crystal, theory, energy change from the start [eV]
"Si: silicon with 3 O and 1 H added, in charge state +1, structure 62beab", PBEsol, -0.29
"Ru: the Ru(0001) surface with 3 N and 2 H added, structure 491325", PBEsol, -0.96
"ZrO2: monoclinic ZrO2 with 2 O, 1 Si and 1 H added, and 1 Zr removed, in charge state −1, structure 5a9272", PBEsol, -1.38
"HfO2: the (−111) surface of monoclinic HfO2 with 1 Cl, 1 O and 3 H added, structure 79bf36", PBEsol, -5.23